Calculated properties

perturbation theory (r2SCAN) run on AgIn(SeO4)2 (C2/m) finished: electronic permittivity, as AMSET was given it = 3.3
perturbation theory (r2SCAN) run on Zn2AuInTe4 (I-42m), temperature: 600, bands: hse06, carriers: holes, doping: 19 finished: electronic permittivity, as AMSET was given it = 10.5
perturbation theory (r2SCAN) run on PbHfSe3 (Pnma), temperature: 600, bands: hse06, carriers: electrons, doping: 19 finished: electronic permittivity, as AMSET was given it = 9.2
perturbation theory (r2SCAN) run on CsInSb2As2 (C2), temperature: 600, bands: hse06, carriers: electrons, doping: 19 finished: electronic permittivity, as AMSET was given it = 8.7
perturbation theory (r2SCAN) run on LiGa6Si (Imma) finished: electronic permittivity, as AMSET was given it = 17.6
perturbation theory (r2SCAN) run on half-Heusler titanium nickel stannide finished: electronic permittivity, as AMSET was given it = 21.4
perturbation theory (r2SCAN) run on Cu2BeSiSe4 (I-42m) finished: electronic permittivity, as AMSET was given it = 7.9
perturbation theory (r2SCAN) run on SrCdO2 (R-3m), temperature: 600, bands: hse06, carriers: holes, doping: 21 finished: electronic permittivity, as AMSET was given it = 4.3
perturbation theory (r2SCAN) run on Ag3Ge2Si3P6 (I-43m), temperature: 900, bands: hse06, carriers: electrons, doping: 19 finished: electronic permittivity, as AMSET was given it = 16.3
perturbation theory (r2SCAN) run on ordered SiTe0.5S0.5 (P1), temperature: 900, bands: hse06, carriers: holes, doping: 19 finished: electronic permittivity, as AMSET was given it = 7.8
perturbation theory (r2SCAN) run on AgCuZn2Au2Si2Te8 (P2) finished: electronic permittivity, as AMSET was given it = 11.9
perturbation theory (r2SCAN) run on Sb2Te3 (diantimony tritelluride) (Pnma), temperature: 600, bands: hse06, carriers: electrons, doping: 19 finished: electronic permittivity, as AMSET was given it = 24.9
perturbation theory (r2SCAN) run on Ca4SbBr5 (C2/m) finished: electronic permittivity, as AMSET was given it = 3.9
perturbation theory (r2SCAN) run on ordered Cd0.5Zn0.5Sb (P2_1/c), temperature: 600, bands: hse06, carriers: holes, doping: 19 finished: electronic permittivity, as AMSET was given it = 21.9
perturbation theory (r2SCAN) run on YAgCu4O8 (I-4), temperature: 900, bands: hse06, carriers: electrons, doping: 19 finished: electronic permittivity, as AMSET was given it = 13.1
perturbation theory (r2SCAN) run on OsMo2Te4 (P-1), temperature: 600, bands: hse06, carriers: electrons, doping: 19 finished: electronic permittivity, as AMSET was given it = 17.9
perturbation theory (r2SCAN) run on CdSb2 (I4_122), temperature: 600, bands: hse06, carriers: electrons, doping: 19 finished: electronic permittivity, as AMSET was given it = 18.4
perturbation theory (r2SCAN) run on Y2Bi2O7 (P21) finished: electronic permittivity, as AMSET was given it = 5.1
perturbation theory (r2SCAN) run on AgThNTe (P4/nmm), temperature: 600, bands: hse06, carriers: holes, doping: 19 finished: electronic permittivity, as AMSET was given it = 9.5
perturbation theory (r2SCAN) run on Ba3Al2Sb4 (C2/c), temperature: 900, bands: hse06, carriers: holes, doping: 19 finished: electronic permittivity, as AMSET was given it = 9.7
perturbation theory (r2SCAN) run on SrPb4Se5 (R-3m) finished: electronic permittivity, as AMSET was given it = 11.8
perturbation theory (r2SCAN) run on ScInSe2 (R-3m), temperature: 600, bands: hse06, carriers: holes, doping: 19 finished: electronic permittivity, as AMSET was given it = 10.8
perturbation theory (r2SCAN) run on BiCuSe2 (Pnma), temperature: 600, bands: hse06, carriers: electrons, doping: 19 finished: electronic permittivity, as AMSET was given it = 15.8
perturbation theory (r2SCAN) run on half-Heusler titanium cobalt antimonide (F-43m) finished: electronic permittivity, as AMSET was given it = 18.4
perturbation theory (r2SCAN) run on AgCu2PSe4 (I-42m), temperature: 600, bands: hse06, carriers: holes, doping: 19 finished: electronic permittivity, as AMSET was given it = 11.5
perturbation theory (r2SCAN) run on InGaTe3Se2 (Cm), temperature: 300, bands: hse06, carriers: electrons, doping: 19 finished: electronic permittivity, as AMSET was given it = 11.7
perturbation theory (r2SCAN) run on BaSe2 (barium diselenide) (C2/c), temperature: 600, bands: hse06, carriers: electrons, doping: 19 finished: electronic permittivity, as AMSET was given it = 6.6
perturbation theory (r2SCAN) run on CaPb4Se5 (P4/nmm) finished: electronic permittivity, as AMSET was given it = 13.9
perturbation theory (r2SCAN) run on Y4C3 (I-43d), temperature: 600, bands: hse06, carriers: holes, doping: 19 finished: electronic permittivity, as AMSET was given it = 13.8
perturbation theory (r2SCAN) run on Se2S (P2/c), temperature: 900, bands: hse06, carriers: electrons, doping: 19 finished: electronic permittivity, as AMSET was given it = 6.4
perturbation theory (r2SCAN) run on AgCuInGaTe4 (I-4) finished: electronic permittivity, as AMSET was given it = 10.9
perturbation theory (r2SCAN) run on KBaBiUO7 (P2_1/m) finished: electronic permittivity, as AMSET was given it = 4.4